Computed values

TiN(100) (clean surface), reaction CHO2* + H2 → HCOOH + H* at a full inhibitor layer of HCOOH (bound by HCOOH → CHO2* + ½ H2; 5.6 per nm²), 1.78 nm² cell | RPBE//r²SCAN+rVV10 (remark: r2SCAN+rVV10 missed its lab check on layers' densities and losses; a higher saddle may lie on the way) | reaction barrier from the adsorbed state 2.15 eV | apparent barrier (transition state vs. separated reactants) 2.16 eV